First-principles data

| Formula | Case | Theory | Remark | Infrared intensity I_⊥ (per cell, field perpendicular to the surface plane) [km/mol] |
|---|---|---|---|---|
| amorphous SiO2 with 4.1 OH per nm² | band of the bend of OH bonded to Hf and Si (mixed with the Si-O stretch of O bonded to Hf and Si; one mode per cell) at the reacting site after the step O-H* + O-Hf(OH)3* → (O)2Hf(OH)2* + H2O (earlier: HfCl4 binds at O-H and loses Cl as HCl, then H2O replaces the grafted group's Cl with OH, releasing HCl (three times)), 1.5 nm² cell | DFT (PBEsol) | not checked against measurements; one small patch, and a learned potential made the glass; the product may have lower forms | 0.0 |